First-principles data

We ran r2SCAN + T-matrix and Boltzmann transport on the Ir_Si defect in 3C-CSi (+1 charge state, 1 × 10²⁰ defects per cm³, excluding phonon scattering by free carriers) (remark: this method missed its lab check on dopants that give free carriers; the defect's scattering is probably a little low) and found that its average phonon-defect scattering rate at 2 THz due to force-constant changes only is 0.029 ns⁻¹, its average phonon-defect scattering rate at 3 THz due to force-constant changes only is 0.17 ns⁻¹, its average phonon-defect scattering rate at 4 THz due to force-constant changes only is 0.62 ns⁻¹, its average phonon-defect scattering rate at 6 THz due to force-constant changes only is 5.7 ns⁻¹, its average phonon-defect scattering rate at 8 THz due to force-constant changes only is 91 ns⁻¹ and its average phonon-defect scattering rate at 12 THz due to force-constant changes only is 47 ns⁻¹.
We ran rev-vdW-DF2 on the splitting of adsorbed Ta(NH)I into adsorbed Ta(NH) and one iodine adatom on the nitrogen-terminated (10-11) plane of epsilon-phase TaN and found that its stretched Ta-I bond length in the TS geometry (bond breaking) is 3.48 Å, its ν‡ (magnitude of the imaginary frequency, fixed slab) is 46 cm-1, its transition-state net Bader charge of the adsorbate is -0.68 e and its zero-point energy correction to the forward activation energy is -0.02 eV.
When the H-transfer step from adsorbed HCO to the Co(0001) surface, HCO* → CO* + H* is calculated with harmonic transition-state theory on optB88-vdW//rev-vdW-DF2 (remark: the same calculation in rev-vdW-DF2 missed its lab check on barriers; the saddle is mainly another motion than the bond's breaking), the base-10 logarithm of the forward reaction rate constant in s⁻¹ at 200 °C is 11.8, the base-10 logarithm of the forward reaction rate constant in s⁻¹ at 300 °C is 12.0, the base-10 logarithm of the forward reaction rate constant in s⁻¹ at 400 °C is 12.3 and the log10 of the site-normalized backward rate constant in s⁻¹ at unit coverages, 300 °C is 1.3.
We ran r²SCAN on Sn at the coincidence interface of Rh(111) with O-terminated α-quartz SiO2(0001) (one solute atom per 0.81 nm², matched at 13:4 surface cells, rotated by 13.9°, SiO2 strained by -1.5% and -1.5%) (remark: not checked against measurements; an idealized interface, with no sites tried inside the SiO2) and found that its ΔE_seg for the most stable segregation site, bulk Rh substitutional reference (negative = attractive) is -0.92 eV.